* TiTaAl₄ [I-4m2, tetragonal], Cd(Al) (next to 8 Al and 4 Ti), on 1 of 16 sublattice sites: HSE06 (remark: doubtful: it includes the strain energy of another functional's geometry) substitutional energy 0.9 eV
* Ta₃Sn [Pm-3n, cubic], Lu(Sn), on 1 of 8 sublattice sites: BEEF-vdW substitutional energy 1.4 eV